BEEF-vdW predicts that Sn4AuPt2 [R-3m, #166] has a density of states N(E) averaged over approximately EF ± 0.2 eV of 0.337 states/eV per atom. r2SCAN meta-GGA gives a neutral gallium monovacancy (site 3 of 3) in SnGa4In3Ba2 [P-4m2, #115] (supercell of 30 atoms) an average outward movement of the atoms coordinating the defect site of -0.134 Å and a maximum host-atom displacement of 0.218 Å. optB88-vdW predicts that a neutral Sr vacancy in SrLaSi4 [I-4m2] (30-atom cell) has a density of states N(E) averaged over approximately EF ± 0.4 eV of 0.314 states/eV per atom. DFT (PBEsol) predicts that a neutral As-on-S antisite (site 1 of 2) in Y8As3PS4 [R-3m] (32-atom cell, from the pure elements) has an E_form of 1.08 eV. vdW-DF2 predicts that a (100)-oriented GaIn2As2Sb surface [I-4m2, #119] (slab thickness = 8.6 Å) has a VBM depth below vacuum of 4.82 eV. r2SCAN meta-GGA predicts that Zr2Ti5N7 [I4/mmm] has a density of states N(E) averaged over approximately EF ± 0.4 eV of 0.398 states/eV per atom. HISS gives Cr2CoSe4 [C2/m, #12] a magnetic moment of 1.00 Bohr magnetons per atom. MACE-MPA-0 (machine-learned potential) gives Ca substituting for Sr in SrAg4Zn [P3m1] (1 in 9) a ΔE_sub of 0.13 eV. r2SCAN meta-GGA gives a (100) film of Mn3Ga2Al2 (about 8 Å thick (on the ordered crystal's own axes), with In for the outermost Al) (remark: doubtful) a work function Φ of 4.52 eV. HSE06 hybrid DFT predicts that an aluminum substitutional on gallium (site 3 of 8) in Ga4As3Sb [Cm, #8] (1/24 substitution) has a computed largest energy gap near the Fermi level of 0.324 eV and a computed E_LUMO − E_HOMO of 0.324 eV. As measured, GaAs0.75Sb0.25 (alloy, F-43m) has a band gap of 1.08 eV (film, 300 K, photoemission). DFT (PBEsol) predicts that a (100)-oriented NpNaCO5 surface [Pmn2_1, #31] (slab thickness = 7.3 Å) has a γ_surf of 0.91 J/m^2. rMS-RPBEl predicts that a gallium substitutional on silicon in AgPt5Si [P4/mmm, #123] (1/4 substitution) (remark: doubtful: it includes the strain energy of another functional's geometry) has a ΔE_sub of 1.22 eV.